First-principles data

| Compound | Symmetry | System | Theory | Remark | Result |
|---|---|---|---|---|---|
| ZnO (zinc(II) oxide) | - | Ni_Zn, charge state +1, 3 unpaired electrons, free-carrier scattering neglected, directionally averaged | HSE06 (partly with r2SCAN force constants) + T-matrix and Boltzmann transport | the same calculation in r2SCAN missed its lab check on dopants that give free carriers; the defect's scattering is probably a little low; leaves out scattering by the defect's spin or reorientation | n_defect for a 10% reduction in κL at room temperature 1.3e+20 cm^-3 |
| AlSb (aluminium antimonide) | - | Sn_Al, defects of charge +1, ignoring scattering from mobile carriers | PBEsol (partly with r2SCAN force constants) + T-matrix and Boltzmann transport | the same calculation in r2SCAN missed its lab check on dopants that give free carriers; the defect's scattering is probably a little low | n_defect for a 10% reduction in κL at room temperature 1e+19 cm^-3; n_defect for a 50% reduction in κL at room temperature 1.7e+20 cm^-3 |
| cubic diamond (carbon) | - | F_C, defects of charge +1, ignoring scattering from mobile carriers | PBEsol (partly with r2SCAN force constants) + T-matrix and Boltzmann transport | the same calculation in r2SCAN missed its lab check on dopants that give free carriers; from a small supercell, whose images affect the defect strongly | n_defect for a 10% reduction in κL at room temperature 2.2e+18 cm^-3; n_defect for a 50% reduction in κL at room temperature 3e+19 cm^-3 |
| beta-gallia | C2/m | P_O, 3-fold O site (bonded to 2 tetrahedral Ga), q = -1, off-site P, without phonon–carrier scattering, orientational average | r2SCAN + T-matrix and Boltzmann transport | this method missed its lab check on dopants that give free carriers; the defect's scattering is probably a little low | n_defect for a 10% reduction in κL at room temperature 3e+19 cm^-3; n_defect for a 50% reduction in κL at room temperature 5e+20 cm^-3 |